DFT results

Task: estimate the r2SCAN+rVV10 with HSE06 band edges result for Se on Hg's site in Mg2HgSe3 (space group Cc) (in the growth that favours it most) (remark: further charges may be stable).
Answer: formation energy with Fermi level in mid gap 1.64 eV

Q: What does r2SCAN with HSE06 band edges give for Fe vacancy in FeSi4As4 (space group P1) (in the growth that favours it most)?
A: The formation energy with Fermi level in mid gap is 2.24 eV.

Q: What does r2SCAN with HSE06 band edges give for an indium-on-cadmium substitution (In_Cd) in ZnCd4S5 (space group R3m, #160) (Wyckoff 3a (0, 0, 0.4), at the chemical potential limit that most favors the defect)?
A: The formation energy with Fermi level in mid gap is -0.60 eV.

Task: estimate the r2SCAN+rVV10 with HSE06 band edges result for a gallium-on-germanium substitution (Ga_Ge) in Ge4SeS3 (space group P-1, #2) (Wyckoff position 2i (0.38, 0.25, 0.88), at the chemical potential limit that most favours the defect).
Answer: formation energy with Fermi level in mid gap 0.86 eV

Q: What does r2SCAN with HSE06 band edges give for the titanium interstitial (Ti_i) in wurtzite gallium nitride (space group P63mc, #186) (in the growth limit that most favours this defect) (remark: further charges may be stable)?
A: The formation energy with Fermi level in mid gap is 6.31 eV.

Q: What does r2SCAN with HSE06 band edges give for Zr on Er's site in ErCuS2 (space group Pnma) (in the growth that favours it most) (remark: further charges may be stable)?
A: The formation energy with Fermi level in mid gap is 0.47 eV.

Task: estimate the r2SCAN with HSE06 band edges result for a carbon-on-nitrogen substitution (C_N) in chalcopyrite AlGaN2 (in the growth limit that most favours this defect).
Answer: formation energy with Fermi level in mid gap 2.59 eV

Q: What does r2SCAN+rVV10 with HSE06 band edges give for As on Se's site in Si2Se (space group Cmcm) (in the growth that favours it most)?
A: The formation energy with Fermi level in mid gap is 0.76 eV.

Task: estimate the r2SCAN+rVV10 with HSE06 band edges result for a chlorine-on-sulfur substitution (Cl_S) in r-boron monosulfide (in the growth limit that most favours this defect).
Answer: formation energy with Fermi level in mid gap 3.13 eV

Q: What does r2SCAN+rVV10 with HSE06 band edges give for a thallium-on-lead substitution (Tl_Pb) in rock-salt lead sulfide (in the growth limit that most favours this defect)?
A: The formation energy with Fermi level in mid gap is -0.23 eV.

Task: estimate the r2SCAN with HSE06 band edges result for a silicon-site vacancy (V_Si) in Zn2Si2AsP3 (space group C2, #5) (in the growth limit that most favours this defect) (remark: further charges may be stable).
Answer: formation energy with Fermi level in mid gap 2.41 eV

Q: What does r2SCAN with HSE06 band edges give for an yttrium-on-calcium substitution (Y_Ca) in NiCa4O6 (space group R-3c, #167) (18e site (0.37, 0, 0.25), in equilibrium with the decomposition products of the host) (remark: further charges may be stable)?
A: The formation energy with Fermi level in mid gap is -0.01 eV.

Task: estimate the r2SCAN with HSE06 band edges result for interstitial H in LiCa7Ge3H3 (space group Pnma) (in the growth that favours it most).
Answer: formation energy with Fermi level in mid gap 0.52 eV

Task: estimate the r2SCAN with HSE06 band edges result for a carbon-on-arsenic substitution (C_As) in Cu2Mg2Sr3As4 (space group P-3m1, #164) (2d (1/3, 2/3, z) with z = 0.61, growth limit where the defect's ΔH_f is lowest).
Answer: formation energy with Fermi level in mid gap 2.17 eV

Q: What does r2SCAN with HSE06 band edges give for a magnesium-on-aluminum substitution (Mg_Al) in Al3GaN4 (space group Cm, #8) (Wyckoff 2a (0.75, 0, 0.08), at the chemical potential limit that most favors the defect) (remark: further charges may be stable)?
A: The formation energy with Fermi level in mid gap is 0.55 eV.

Q: What does r2SCAN with HSE06 band edges give for Eu on La's site in Ba2LaAg5S6 (space group C2/m) (in the growth that favours it most)?
A: The formation energy with Fermi level in mid gap is -0.14 eV.

Q: What does r2SCAN with HSE06 band edges give for cadmium on the copper site (Cd_Cu) in orthorhombic copper cadmium germanium sulfide (in the growth limit that most favours this defect)?
A: The formation energy with Fermi level in mid gap is 0.60 eV.

Task: estimate the r2SCAN with HSE06 band edges result for a native oxygen interstitial (O_i) in gallium iodate (Ga(IO3)3) (space group P63, #173) (host decomposition products as atomic reservoirs).
Answer: formation energy with Fermi level in mid gap 1.68 eV

Task: estimate the r2SCAN with HSE06 band edges result for a copper-site vacancy (V_Cu) in Al2Cu2SeS3 (space group C2, #5) (in the growth limit that most favours this defect).
Answer: formation energy with Fermi level in mid gap -0.40 eV

Task: estimate the r2SCAN with HSE06 band edges result for Nd on Sc's site in Sc4SeS5 (space group C2/m) (site 4i at 0.18 0 0.12, in the growth that favours it most) (remark: further charges may be stable).
Answer: formation energy with Fermi level in mid gap 0.60 eV

Task: estimate the r2SCAN with HSE06 band edges result for S on O's site in α-quartz GeO2 (space group P3121) (in the growth that favours it most) (remark: further charges may be stable).
Answer: formation energy with Fermi level in mid gap 0.80 eV

Task: estimate the r2SCAN with HSE06 band edges result for sodium on the cesium site (Na_Cs) in TiNaCsO3 (space group Cmcm, #63) (in the growth limit that most favours this defect).
Answer: formation energy with Fermi level in mid gap 0.49 eV

Task: estimate the r2SCAN with HSE06 band edges result for indium on the zinc site (In_Zn) in spinel zinc indate (space group Fd-3m, #227) (in the growth limit that most favours this defect) (remark: Its formation energy is below zero at every Fermi level, so either the crystal takes up this defect in bulk, or a competing phase that would limit it isn't listed).
Answer: formation energy with Fermi level in mid gap -1.57 eV

Q: What does r2SCAN with HSE06 band edges give for Y vacancy in YBiO3 (space group R3c) (in the growth that favours it most)?
A: The formation energy with Fermi level in mid gap is 1.15 eV.